Computed values

reaction Ru(MeCp)2* + O* → Ru(cyclo[C(CH2)CHCHCHCH])(MeCp)* + OH* on Ru(0001) precovered with 7.5 O per nm², lateral cell area: 1.59 nm² | r2SCAN+rVV10//rev-vdW-DF2 (remark: the same calculation in rev-vdW-DF2 missed its lab check on clean surfaces' barriers; the clean surface's cell may differ in width) | ETS(covered) − ETS(clean), both relative to the gas phase: 0.98 eV
reaction Ir(MeCp)(cod)* → Ir(cyclo[CCH2CH2CHCHCH2CH2CH])(MeCp)* + H* on Ir(211) precovered with 1.1 (MeCp) per nm², 1.82 nm² cell, cod: 1,5-cyclooctadiene | optB88-vdW//rev-vdW-DF2 (remark: the same calculation in rev-vdW-DF2 missed its lab check on clean surfaces' barriers; it binds differently on the clean surface) | ETS(covered) − ETS(clean), both relative to the gas phase: 0.51 eV
Rh(acac)(CO)2(a) → Rh(CH3C(O)CHC(CH2)O)(CO)2(a) + H(a) over Rh(211) with 7.9 nm⁻² of preadsorbed NH, 1.78 nm² cell, acac: acetylacetonate | rev-vdW-DF2 (remark: this method missed its lab check on clean surfaces' barriers; it binds differently on the clean surface) | ETS(covered) − ETS(clean), both relative to the gas phase: 3.22 eV
reaction Cu(hfac)2* + H* → Cu(hfac)* + Hhfac* on Al-terminated θ-CuAl2(001) precovered with 10.9 H per nm², 1.83 nm² cell, Hhfac: hexafluoroacetylacetone (enol), hfac: hexafluoroacetylacetonate | RPBE//rev-vdW-DF2 (remark: the surface itself rearranges; the layer rearranges into a higher form than its reference, and a lower one may exist; only an estimate, as no saddle converged; the clean surface's cell may differ in width; it binds differently on the clean surface) | ETS(covered) − ETS(clean), both relative to the gas phase: 2.22 eV
reaction AlH3(N(CH3)3)* → AlH2(N(CH3)3)* + H* on Al-terminated Al3Ta(110) precovered with 8.6 CH3O per nm², lateral cell area: 1.4 nm² | rev-vdW-DF2 (remark: this method missed its lab check on clean surfaces' barriers; the layer has a lower arrangement that the search missed; the surface itself rearranges; the layer rearranges into a higher form than its reference, and a lower one may exist; only an estimate, as no saddle converged; it binds differently on the clean surface; the clean surface's value is doubtful) | ETS(covered) − ETS(clean), both relative to the gas phase: 1.64 eV
reaction SiH2I2* → SiHI2* + H* on Si-terminated IrSi(011) (axes b < a < c) precovered with 2.5 CH2CHCH2 per nm², lateral cell area: 1.57 nm² | optB88-vdW//rev-vdW-DF2 (remark: the same calculation in rev-vdW-DF2 missed its lab check on clean surfaces' barriers; it binds differently on the clean surface) | ETS(covered) − ETS(clean), both relative to the gas phase: 0.42 eV
reaction MoOCl4* → MoCl4* + O* on Si-terminated tetragonal MoSi2(112) precovered with 3.2 N(CH3)2 per nm², lateral cell area: 1.24 nm² | rev-vdW-DF2 (remark: this method missed its lab check on clean surfaces' barriers; only an estimate, as no saddle converged; the clean surface's value is doubtful) | ETS(covered) − ETS(clean), both relative to the gas phase: 0.08 eV
elementary step HCHO* → CH2* + O* on C6H6-covered Mo(110) with 1.7 preadsorbed C6H6 per nm², lateral cell area: 1.75 nm² | rev-vdW-DF2 (remark: this method missed its lab check on clean surfaces' barriers; the clean surface's cell may differ in width) | ETS(covered) − ETS(clean), both relative to the gas phase: 0.03 eV
the reaction W(CH3)6* → W(CH2)(CH3)5* + H* on Si-terminated tetragonal WSi2(112) precovered with 7.2 H per nm², 1.24 nm² cell | rev-vdW-DF2 (remark: this method missed its lab check on clean surfaces' barriers; only an estimate, as no saddle converged; the clean surface's value is doubtful) | ETS(covered) − ETS(clean), both relative to the gas phase: 0.02 eV
CH3CCCCH2* dissociation to CH3CC* and CH2C* on Al–Rh-terminated RhAl(110) with an adlayer of 15.8 Al atoms nm⁻², lateral cell area: 1.01 nm² | optB88-vdW//rev-vdW-DF2 (remark: the same calculation in rev-vdW-DF2 missed its lab check on clean surfaces' barriers; the surface itself rearranges; the clean surface was searched harder than the layer; only an estimate, as no saddle converged) | ETS(covered) − ETS(clean), both relative to the gas phase: -0.21 eV
the reaction Pt(CH3)3(Cp)* → Pt(CH3)3* + (Cp)* on Si-terminated PtSi(011) (axes b < a < c) precovered with 5.7 I per nm², 1.58 nm² cell | rev-vdW-DF2 (remark: this method missed its lab check on clean surfaces' barriers; the surface itself rearranges; the layer rearranges into a higher form than its reference, and a lower one may exist; the clean surface's value is doubtful; it binds differently on the clean surface) | ETS(covered) − ETS(clean), both relative to the gas phase: 0.73 eV
the reaction SiCl4* → SiCl3* + Cl* on Ru/Si-terminated CsCl-type RuSi(110) precovered with 12.3 O per nm², 0.97 nm² cell | rev-vdW-DF2 (remark: this method missed its lab check on clean surfaces' barriers; the layer has a lower arrangement that the search missed; the surface itself rearranges; counts from the reactant's rearranged layer; the search may have missed a lower arrangement of the layer; may include a further rebuilding of the surface; only an estimate, as no saddle converged; DFT didn't follow the whole path; the clean surface's value is doubtful) | ETS(covered) − ETS(clean), both relative to the gas phase: 1.46 eV
Rh(CH2CHCH2)(CO)2* scission to Rh(CH2CHCH)(CO)2* + H* on Si-terminated RhSi (011) (MnP structure type, axis convention b < a < c) precovered by 20.2 Rh nm⁻², lateral cell area: 1.58 nm² | optB88-vdW//rev-vdW-DF2 (remark: the same calculation in rev-vdW-DF2 missed its lab check on clean surfaces' barriers; the barrier may be too high, as the path starts above the reactants' lowest state; it binds differently on the clean surface) | ETS(covered) − ETS(clean), both relative to the gas phase: -2.15 eV
IrF6* → IrF5* + F* on Al-precovered Al/Ir-terminated IrAl(110) (3.9 Al/nm²), lateral cell area: 1.02 nm² | RPBE//rev-vdW-DF2 (remark: only an estimate, as no saddle converged; the clean surface's value is doubtful; the top lies below the separated reactants or products) | ETS(covered) − ETS(clean), both relative to the gas phase: -4.27 eV
AlCl3(ads) → AlCl2(ads) + Cl(ads) over Cp-precovered (3.0 per nm²) Al/Sc-terminated Al3Sc(111), lateral cell area: 2.03 nm² | rev-vdW-DF2 (remark: this method missed its lab check on clean surfaces' barriers; the saddle has no imaginary mode on a rigid slab; the surface itself rearranges; may include a further rebuilding of the surface; the clean surface's cell may differ in width) | ETS(covered) − ETS(clean), both relative to the gas phase: 0.62 eV
reaction Ti(CH3)Cl3* → Ti(CH2)Cl3* + H* on Al-terminated γ-TiAl(110) precovered with 8.8 CH3 per nm², lateral cell area: 1.37 nm² | RPBE//rev-vdW-DF2 (remark: the layer has a lower arrangement that the search missed; the surface itself rearranges; the search may have missed a lower arrangement of the layer; may include a further rebuilding of the surface; the layer is metastable; only an estimate, as no saddle converged) | ETS(covered) − ETS(clean), both relative to the gas phase: 2.77 eV
reaction Ti(N(CH3)2)3(Cp)* → Ti(cyclo[CCHCHCHCH])(N(CH3)2)3* + H* on Si-terminated C54-TiSi2(111) precovered with 8.8 Cl per nm², lateral cell area: 1.82 nm² | RPBE//rev-vdW-DF2 (remark: the surface itself rearranges; counts from the reactant's rearranged layer; the top may be too high, as its layer is in a higher form than the reactant's; may include a further rebuilding of the surface; the clean surface was searched harder than the layer; it binds differently on the clean surface) | ETS(covered) − ETS(clean), both relative to the gas phase: 2.01 eV
the reaction SiH2I2* → SiH2I* + I* on Si-terminated TaSi2(10-12) precovered with 11.8 Si per nm², 1.53 nm² cell | RPBE//rev-vdW-DF2 (remark: it binds differently on the clean surface) | ETS(covered) − ETS(clean), both relative to the gas phase: 0.91 eV
reaction H2* → 2 H* on Si-precovered (8.9 nm⁻²), Si-terminated Mo3Si(110), lateral cell area: 1.35 nm² | optB88-vdW//rev-vdW-DF2 (remark: the same calculation in rev-vdW-DF2 missed its lab check on clean surfaces' barriers; DFT didn't follow the whole path; it binds differently on the clean surface) | ETS(covered) − ETS(clean), both relative to the gas phase: 0.42 eV
elementary step Co(CH2CHCH2)(CO)3* → Co(CH2CHCH2)(CO)2* + CO* over the Si termination of CoSi2(111) covered by an additional 16.1 Si atoms per nm², lateral cell area: 1.49 nm² | r2SCAN+rVV10//rev-vdW-DF2 (remark: the same calculation in rev-vdW-DF2 missed its lab check on clean surfaces' barriers; the barrier may be too high, as the path starts above the reactants' lowest state; only an estimate, as no saddle converged; it binds differently on the clean surface) | ETS(covered) − ETS(clean), both relative to the gas phase: 0.32 eV
AlH(CH3)2* → Al(CH3)2* + H* on the Al-terminated RuAl(100) surface with 11.2 CO/nm² preadsorbed, lateral cell area: 1.07 nm² | RPBE//rev-vdW-DF2 (remark: the surface itself rearranges; the layer rearranges into a higher form than its reference, and a lower one may exist; it binds differently on the clean surface) | ETS(covered) − ETS(clean), both relative to the gas phase: 3.91 eV
reaction Si2H6* → 2 SiH3* on Ni-terminated δ-Ni2Si(100) (axes b < a < c) precovered with 13.4 Si per nm², lateral cell area: 1.05 nm² | RPBE//rev-vdW-DF2 (remark: the clean surface was searched harder than the layer; it binds differently on the clean surface) | ETS(covered) − ETS(clean), both relative to the gas phase: 2.67 eV
dissociation of adsorbed AlCl3 into adsorbed AlCl2 and Cl on CH2CHCH2-precovered Al/Co-terminated CoAl(110) (3.3 CH2CHCH2/nm²), lateral cell area: 0.91 nm² | r2SCAN+rVV10//rev-vdW-DF2 (remark: the same calculation in rev-vdW-DF2 missed its lab check on clean surfaces' barriers; the barrier may be too high, as the path starts above the reactants' lowest state; the saddle has no imaginary mode on a rigid slab; the layer rearranges into a higher form than its reference, and a lower one may exist; the slab's lower magnetic state isn't used; the clean surface's value is doubtful) | ETS(covered) − ETS(clean), both relative to the gas phase: -0.16 eV
the reaction H2* → 2 H* on Al-terminated Al3Ti(110) precovered with 3.6 N(CH3)2 per nm², 1.4 nm² cell | r2SCAN+rVV10//rev-vdW-DF2 (remark: the same calculation in rev-vdW-DF2 missed its lab check on clean surfaces' barriers; DFT didn't follow the whole path; the clean surface's value is doubtful) | ETS(covered) − ETS(clean), both relative to the gas phase: 0.03 eV
elementary step Al(CH3)2Cl* → Al(CH3)2* + Cl* on the Al/Ni-terminated NiAl(110) surface precovered by 2.4 acac nm⁻², 1.64 nm² cell, acac: acetylacetonate | RPBE//rev-vdW-DF2 (remark: the saddle has no imaginary mode on a rigid slab; the clean surface's cell may differ in width) | ETS(covered) − ETS(clean), both relative to the gas phase: 0.56 eV
reaction (Cp)* → cyclo[CCHCHCHCH]* + H* on Si-terminated NiSi2(111) precovered with 7.8 O per nm², lateral cell area: 1.15 nm² | rev-vdW-DF2 (remark: this method missed its lab check on clean surfaces' barriers; the layer has a lower arrangement that the search missed; the surface itself rearranges; counts from the reactant's rearranged layer; the search may have missed a lower arrangement of the layer; may include a further rebuilding of the surface) | ETS(covered) − ETS(clean), both relative to the gas phase: 0.15 eV
SiH2Cl2* → SiHCl2* + H* on the Si-terminated NbSi2(10-12) surface with 7.8 CH3O/nm² preadsorbed, lateral cell area: 1.53 nm² | RPBE//rev-vdW-DF2 (remark: the saddle has no imaginary mode on a rigid slab; the surface itself rearranges; the layer rearranges into a higher form than its reference, and a lower one may exist; it binds differently on the clean surface) | ETS(covered) − ETS(clean), both relative to the gas phase: 2.89 eV